Calculated properties

Task: estimate the HSE06 on r²SCAN geometries result for an O atom (bonded to 2 In and 1 Ga; 3.18 Å from the defect) at interstitial H (charge +1; as a hydroxyl; nearest metals Ga at 2.4 Å, Ga at 2.5 Å, In at 2.6 Å, Ga at 2.9 Å and In at 3.3 Å) in amorphous ternary oxide containing indium and gallium in a mole ratio of 1 to 2 (remark: such values missed their lab check; a learned potential made the glass; includes a lasting rearrangement of the glass).
Answer: quadrupole coupling C_Q of ¹⁷O 5.92 MHz

Q: What does r2SCAN give for an O atom (bonded to 1 In and 2 Ga; 2.61 Å from the defect) at interstitial H (charge +1; as a hydroxyl; nearest metals Ga at 2.4 Å, Zn at 2.5 Å, Ga at 3.2 Å, Ga at 3.3 Å and In at 3.4 Å) in amorphous phase of InGaZnO₄ (270 K/ps quench) (remark: such values missed their lab check; a learned potential made the glass)?
A: The quadrupole coupling C_Q of ¹⁷O is 4.95 MHz and the field-gradient asymmetry η is 0.77.

Task: estimate the HSE06 on r²SCAN geometries result for an O atom (bonded to 1 In and 2 Ga; 3.18 Å from the defect) at an O vacancy holding one H (charge -1; as H on metal; the missing O was bonded to 1 In and 3 Ga; nearest metals In at 1.5 Å, Ga at 1.7 Å, Ga at 2.1 Å, Ga at 2.7 Å and Ga at 3.0 Å) in amorphous ternary oxide containing indium and gallium in a mole ratio of 1 to 1 (remark: such values missed their lab check; a learned potential made the glass; metals trap two of the electrons, and in HSE06 such forms are almost never as stable as charge +1; includes a lasting rearrangement of the glass).
Answer: quadrupole coupling C_Q of ¹⁷O 4.93 MHz

Task: estimate the HSE06 on r²SCAN geometries result for an O atom (bonded to 4 In; 3.91 Å from the defect) at interstitial H (charge -1; as a hydroxyl; nearest metals In at 2.5 Å, In at 2.5 Å, In at 2.6 Å, In at 2.9 Å and In at 2.9 Å) in amorphous ternary oxide containing indium and zinc in a mole ratio of 5 to 1 (remark: such values missed their lab check; a learned potential made the glass; the structure isn't a minimum in HSE06; it may ionize in a larger cell; metals trap two of the electrons, and in HSE06 such forms are almost never as stable as charge +1; includes a lasting rearrangement of the glass).
Answer: quadrupole coupling C_Q of ¹⁷O 2.44 MHz

Q: What does HSE06 on r²SCAN geometries give for an O atom (bonded to 1 In and 3 Zn; 1.74 Å from the defect) at interstitial H (charge -1; as a hydroxyl; nearest metals Zn at 2.4 Å, Zn at 2.4 Å, Zn at 2.4 Å, Zn at 2.4 Å and In at 2.5 Å) in amorphous In-Zn oxide (In:Zn = 1:2) (remark: such values missed their lab check; a learned potential made the glass; it may ionize in a larger cell; metals trap two of the electrons, and in HSE06 such forms are almost never as stable as charge +1)?
A: The quadrupole coupling C_Q of ¹⁷O is 2.54 MHz.

Task: estimate the r2SCAN result for an O atom (neighbours Zn at 1.98 Å (which has 4 O), Zn at 2.04 Å (4 O), In at 2.18 Å (5 O), In at 2.26 Å (5 O); 2.41 Å from the defect) at an O vacancy (charge +2; the missing O was bonded to 2 In and 1 Zn; nearest metals Zn at 2.2 Å, In at 2.6 Å, In at 2.6 Å, Zn at 2.9 Å and In at 3.1 Å) in amorphous mixed oxide of indium, gallium and zinc in the atomic proportions 3:1:2 (remark: such values missed their lab check; a learned potential made the glass; the sign means little, as η is near 1).
Answer: quadrupole coupling C_Q of ¹⁷O 1.07 MHz and field-gradient asymmetry η 0.97

Task: estimate the r2SCAN result for an O atom (bonded to 2 In and 1 Zn; 2.98 Å from the defect) at an O vacancy holding one H (charge -1; as H on metal; the missing O was bonded to 3 In; nearest metals In at 1.7 Å, In at 2.3 Å, In at 2.5 Å, In at 3.0 Å and In at 3.0 Å) in amorphous In-Zn oxide (In:Zn = 2:1) (remark: such values missed their lab check; a learned potential made the glass; the structure isn't a minimum in HSE06; it may ionize in a larger cell; metals trap two of the electrons, and in HSE06 such forms are almost never as stable as charge +1).
Answer: quadrupole coupling C_Q of ¹⁷O 4.54 MHz and field-gradient asymmetry η 0.73

Q: What does HSE06 on r²SCAN geometries give for an O atom (bonded to 2 In and 1 Ga; 2.63 Å from the defect) at an O vacancy holding two H (charge +2; as one H on metal and a hydroxyl; the missing O was bonded to 3 In and 1 Ga; nearest metals In at 2.1 Å, In at 2.2 Å, Ga at 2.4 Å, In at 2.4 Å and Ga at 3.7 Å) in amorphous In-Ga-Zn oxide (In:Ga:Zn = 3:2:1) (remark: such values missed their lab check; a learned potential made the glass)?
A: The quadrupole coupling C_Q of ¹⁷O is 5.31 MHz.

Task: estimate the HSE06 on r²SCAN geometries result for an O atom (bonded to 1 Ga and 3 Zn; 3.43 Å from the defect) at an O vacancy holding one H (charge +1; as H on metal; the missing O was bonded to 2 Ga and 1 Zn; nearest metals Ga at 2.1 Å, Zn at 2.3 Å, Ga at 2.4 Å, Ga at 3.0 Å and Zn at 3.2 Å) in amorphous ternary oxide containing gallium and zinc in a mole ratio of 1 to 2 (remark: such values missed their lab check; a learned potential made the glass; includes a lasting rearrangement of the glass).
Answer: quadrupole coupling C_Q of ¹⁷O 3.64 MHz

Q: What does HSE06 on r²SCAN geometries give for an O atom (bonded to 1 In, 1 Ga and 2 Zn; 3.69 Å from the defect) at interstitial H (charge +1; as a hydroxyl; nearest metals Ga at 2.4 Å, Ga at 2.5 Å, Zn at 2.6 Å, Zn at 2.7 Å and Ga at 2.9 Å) in amorphous In-Ga-Zn oxide (In:Ga:Zn = 1:3:6) (remark: such values missed their lab check; a learned potential made the glass)?
A: The quadrupole coupling C_Q of ¹⁷O is 5.16 MHz.

Task: estimate the r2SCAN result for an O atom (bonded to 1 Ga and 2 Zn; 2.76 Å from the defect) at an O vacancy (charge +2; the missing O was bonded to 2 In and 1 Zn; nearest metals In at 1.7 Å, In at 2.4 Å, Zn at 2.8 Å, Ga at 3.1 Å and Zn at 3.5 Å) in amorphous In-Ga-Zn oxide (In:Ga:Zn = 2:1:2) (remark: such values missed their lab check; a learned potential made the glass).
Answer: quadrupole coupling C_Q of ¹⁷O 4.41 MHz and field-gradient asymmetry η 0.31

Task: estimate the HSE06 on r²SCAN geometries result for an O atom (bonded to 3 Ga at 1.87 to 2.02 Å) in amorphous mixed oxide of indium, gallium and zinc in the atomic proportions 1:4:1 (defect-free, melt-quenched sample 5) (remark: such values missed their lab check; a learned potential made the glass).
Answer: quadrupole coupling C_Q of ¹⁷O 5.24 MHz

Q: What does HSE06 on r²SCAN geometries give for an O atom (bonded to 3 Ga; 2.71 Å from the defect) at an O vacancy holding two H (charge 0; as two H on metals; the missing O was bonded to 2 Ga and 1 Zn; nearest metals Ga at 1.7 Å, Ga at 1.9 Å, Zn at 2.0 Å, Zn at 3.0 Å and Ga at 3.1 Å) in amorphous ternary oxide containing gallium and zinc in a mole ratio of 2 to 1 (remark: such values missed their lab check; a learned potential made the glass)?
A: The quadrupole coupling C_Q of ¹⁷O is 5.43 MHz.

Task: estimate the HSE06 on r²SCAN geometries result for an O atom (bonded to 4 In; 3.32 Å from the defect) at interstitial H (charge -1; as a hydroxyl; nearest metals In at 2.5 Å, In at 2.6 Å, In at 2.8 Å, In at 2.8 Å and In at 3.0 Å) in amorphous In2O3 (remark: such values missed their lab check; a learned potential made the glass; it may ionize in a larger cell; metals trap two of the electrons, and in HSE06 such forms are almost never as stable as charge +1; includes a lasting rearrangement of the glass).
Answer: quadrupole coupling C_Q of ¹⁷O -1.89 MHz

Q: What does r2SCAN give for an O atom (bonded to 2 In and 2 Zn; 3.80 Å from the defect) at interstitial H (charge +1; as a hydroxyl; nearest metals In at 2.5 Å, Zn at 2.5 Å, Zn at 2.6 Å, Zn at 2.8 Å and Zn at 2.8 Å) in amorphous ternary oxide containing indium and zinc in a mole ratio of 1 to 5 (remark: such values missed their lab check; a learned potential made the glass; includes a lasting rearrangement of the glass)?
A: The quadrupole coupling C_Q of ¹⁷O is 2.70 MHz and the field-gradient asymmetry η is 0.30.

Task: estimate the r2SCAN result for an O atom (bonded to 2 Ga and 1 Zn; 2.81 Å from the defect) at an O vacancy holding one H (charge -1; as H on metal; the missing O was bonded to 2 Ga and 1 Zn; nearest metals Ga at 1.7 Å, Ga at 2.0 Å, Zn at 2.2 Å, Ga at 3.6 Å and Ga at 3.6 Å) in amorphous ternary oxide containing gallium and zinc in a mole ratio of 1 to 1 (remark: such values missed their lab check; a learned potential made the glass; metals trap two of the electrons).
Answer: quadrupole coupling C_Q of ¹⁷O 4.75 MHz and field-gradient asymmetry η 0.45

Task: estimate the r2SCAN result for an O atom (bonded to 1 In, 1 Ga and 1 Zn; 3.73 Å from the defect) at interstitial H (charge +1; as a hydroxyl; nearest metals Ga at 2.3 Å, In at 2.6 Å, Ga at 2.8 Å, Ga at 2.8 Å and Ga at 2.9 Å) in amorphous mixed oxide of indium, gallium and zinc in the atomic proportions 1:2:1 (remark: such values missed their lab check; a learned potential made the glass).
Answer: quadrupole coupling C_Q of ¹⁷O 5.44 MHz and field-gradient asymmetry η 0.03

Q: What does r2SCAN give for an O atom (bonded to 3 In and 1 Zn at 2.13 to 2.23 Å) in amorphous mixed oxide of indium, gallium and zinc in the atomic proportions 2:3:1 (defect-free, melt-quenched sample 5) (remark: such values missed their lab check; a learned potential made the glass)?
A: The quadrupole coupling C_Q of ¹⁷O is 2.67 MHz and the field-gradient asymmetry η is 0.27.

Task: estimate the r2SCAN result for an O atom (bonded to 2 In, 1 Ga and 1 Zn; 2.91 Å from the defect) at an O vacancy holding one H (charge +1; as H on metal; the missing O was bonded to 2 In and 1 Ga; nearest metals Ga at 1.7 Å, In at 2.4 Å, In at 2.6 Å, In at 3.3 Å and In at 3.6 Å) in amorphous mixed oxide of indium, gallium and zinc in the atomic proportions 4:1:1 (remark: such values missed their lab check; a learned potential made the glass).
Answer: quadrupole coupling C_Q of ¹⁷O -3.36 MHz and field-gradient asymmetry η 0.81

Q: What does LAK on r²SCAN geometries give for an O atom (bonded to 3 Ga; 3.98 Å from the defect) at interstitial H (charge -1; as a hydroxyl; nearest metals Ga at 2.3 Å, Ga at 2.5 Å, Ga at 2.6 Å, Zn at 2.7 Å and Ga at 2.9 Å) in amorphous ternary oxide containing gallium and zinc in a mole ratio of 5 to 1 (remark: such values missed their lab check; a learned potential made the glass; metals trap two of the electrons)?
A: The quadrupole coupling C_Q of ¹⁷O is 5.80 MHz.

Q: What does HSE06 on r²SCAN geometries give for an O atom (bonded to 2 Ga; to 3 Ga without the defect; 3.68 Å from the defect) at an O vacancy (charge 0; the missing O was bonded to 3 Ga; nearest metals Ga at 1.4 Å, Ga at 1.5 Å, Ga at 2.3 Å, Ga at 3.3 Å and Ga at 3.3 Å) in amorphous Ga2O3 (remark: such values missed their lab check; a learned potential made the glass)?
A: The quadrupole coupling C_Q of ¹⁷O is -5.15 MHz.

Task: estimate the r2SCAN result for an O atom (bonded to 2 In and 1 Zn at 1.94 to 2.15 Å) in amorphous mixed oxide of indium, gallium and zinc in the atomic proportions 2:1:3 (defect-free, melt-quenched sample 3) (remark: such values missed their lab check; a learned potential made the glass; the sign means little, as η is near 1).
Answer: quadrupole coupling C_Q of ¹⁷O 2.51 MHz and field-gradient asymmetry η 0.90

Task: estimate the HSE06 on r²SCAN geometries result for an O atom (bonded to 3 Ga; 3.51 Å from the defect) at an O vacancy (charge +2; the missing O was bonded to 2 Ga and 1 Zn; nearest metals Ga at 1.8 Å, Zn at 1.9 Å, Ga at 2.7 Å, Ga at 2.7 Å and Ga at 3.4 Å) in amorphous In-Ga-Zn oxide (In:Ga:Zn = 2:1:1) (remark: such values missed their lab check; a learned potential made the glass).
Answer: quadrupole coupling C_Q of ¹⁷O 5.71 MHz

Q: What does HSE06 on r²SCAN geometries give for an O atom (bonded to 3 In and 1 Zn; 3.05 Å from the defect) at an O vacancy with one H 2.2 Å away (charge -1; as H on metal; the missing O was bonded to 2 In and 1 Zn; the metals nearest to the vacant site are In at 1.6 Å, Zn at 1.7 Å, In at 2.4 Å, Ga at 3.3 Å and In at 3.5 Å) in amorphous mixed oxide of indium, gallium and zinc in the atomic proportions 3:1:1 (remark: such values missed their lab check; a learned potential made the glass; it may ionize in a larger cell; metals trap two of the electrons, and in HSE06 such forms are almost never as stable as charge +1)?
A: The quadrupole coupling C_Q of ¹⁷O is -3.62 MHz.

Q: What does HSE06 on r²SCAN geometries give for an O atom (bonded to 1 In, 1 Ga and 1 Zn; to 1 In, 1 Ga and 2 Zn without the defect; 1.60 Å from the defect) at interstitial H (charge -1; as a hydroxyl; nearest metals Zn at 2.3 Å, Zn at 2.7 Å, Zn at 2.7 Å, Ga at 2.8 Å and In at 2.8 Å) in amorphous mixed oxide of indium, gallium and zinc in the atomic proportions 1:1:4 (remark: such values missed their lab check; a learned potential made the glass; metals trap two of the electrons, and in HSE06 such forms are almost never as stable as charge +1; includes a lasting rearrangement of the glass)?
A: The quadrupole coupling C_Q of ¹⁷O is 3.26 MHz.

Q: What does HSE06 on r²SCAN geometries give for an O atom (bonded to 2 In and 2 Zn; 2.97 Å from the defect) at an O vacancy (charge 0; the missing O was bonded to 1 In and 2 Zn; nearest metals In at 1.2 Å, Zn at 1.8 Å, Zn at 1.8 Å, In at 3.4 Å and Zn at 3.5 Å) in amorphous ternary oxide containing indium and zinc in a mole ratio of 1 to 1 (remark: such values missed their lab check; a learned potential made the glass; the sign means little, as η is near 1)?
A: The quadrupole coupling C_Q of ¹⁷O is 2.07 MHz.

Task: estimate the r2SCAN result for an O atom (bonded to 2 In and 2 Zn; 2.61 Å from the defect) at an O vacancy holding one H (charge -1; as H on metal; the missing O was bonded to 2 In and 1 Zn; nearest metals Zn at 1.9 Å, In at 2.1 Å, In at 2.2 Å, Zn at 2.6 Å and Zn at 2.9 Å) in amorphous ternary oxide containing indium and zinc in a mole ratio of 1 to 3 (remark: such values missed their lab check; a learned potential made the glass; it may ionize in a larger cell; metals trap two of the electrons, and in HSE06 such forms are almost never as stable as charge +1).
Answer: quadrupole coupling C_Q of ¹⁷O -1.77 MHz and field-gradient asymmetry η 0.85

Task: estimate the LAK on r²SCAN geometries result for an O atom (bonded to 4 Zn; 3.19 Å from the defect) at an O vacancy (charge +2; the missing O was bonded to 4 Zn; nearest metals Zn at 2.3 Å, Zn at 2.4 Å, Zn at 2.6 Å, Zn at 3.3 Å and Zn at 3.4 Å) in amorphous Ga-Zn oxide (Ga:Zn = 1:5) (remark: such values missed their lab check; a learned potential made the glass).
Answer: quadrupole coupling C_Q of ¹⁷O -3.13 MHz

Task: estimate the HSE06 on r²SCAN geometries result for an O atom (bonded to 2 Ga and 1 Zn; 2.59 Å from the defect) at interstitial H (charge -1; as a hydroxyl; nearest metals Zn at 2.5 Å, Ga at 2.5 Å, Zn at 2.6 Å, Ga at 2.7 Å and Zn at 2.8 Å) in amorphous mixed oxide of indium, gallium and zinc in the atomic proportions 1:1:2 (remark: such values missed their lab check; a learned potential made the glass; metals trap two of the electrons, and in HSE06 such forms are almost never as stable as charge +1; includes a lasting rearrangement of the glass).
Answer: quadrupole coupling C_Q of ¹⁷O 5.32 MHz